First-principles data

When LiAlS2 (Pna21) is calculated with r2SCAN+rVV10, the density ρ is 2.07 g/cm^3, the E_compound − E_competing phases is -77 meV atom⁻¹ and the cohesive energy per atom is 4.35 eV per atom.
When AsLaPd (P6₃/mmc) is calculated with r2SCAN, the density ρ is 7.90 g/cm^3, the cohesive energy per atom is 5.03 eV per atom and the DOS(E_F) is 0.12 per eV per atom.
We ran r2SCAN+rVV10 on AgNaSn₂Te₄ (R3̄m) and found that its density ρ is 6.34 g/cm^3, its E_compound − E_competing phases is -4 meV atom⁻¹, its cohesive energy per atom is 3.06 eV per atom and its DOS(E_F) is 0.25 per eV per atom.
We ran rev-vdW-DF2 on FNO (Pmn2₁) and found that its density ρ is 1.85 g/cm^3 and its E_compound − E_competing phases is -34 meV atom⁻¹. As measured, FNO (solid) has a density of 1.719 g/cm³ (solid, below melting point).